formula	symmetry	functional	remark	result
CsK$_{2}$MnO$_{4}$	I$\bar{4}$2m	LDA+U	-	m$_{h}$* (harmonic average over directions) 2.285 mₑ; largest local magnetic moment (spin contribution) 1.880 Bohr magnetons
Rb$_{3}$Cs$_{3}$Cd$_{6}$AsP$_{5}$	P31m	DFT-PBEsol	doubtful: the gap is so narrow that the bands may be inverted	m$_{h}$* (harmonic average over directions) 0.058 mₑ